Computed values

CaRu2BPb2 (P4/mmm) by BLYP → density of states within about 0.2 eV of the Fermi level 0.365 states/eV per atom